| Formula | Functional | log10(k1/s⁻¹), forward step, T = 200 °C | log10(k1/s⁻¹), forward step, T = 300 °C | log10(k1/s⁻¹), forward step, T = 400 °C | Base-10 logarithm of the per-site reverse rate constant in s⁻¹ at 300 °C and unit coverages | log10 of the reaction probability per gas-surface collision at 300 °C |
|---|---|---|---|---|---|---|
| dissociation of Al(CH3CH(CH2)CH3)F2* into Al(CH3CH(CH2)CH3)F* and F* on Al-terminated RuAl(100) | harmonic transition-state theory on RPBE//rev-vdW-DF2 | 3.0 | 4.8 | 6.0 | 9.7 | -0.3 |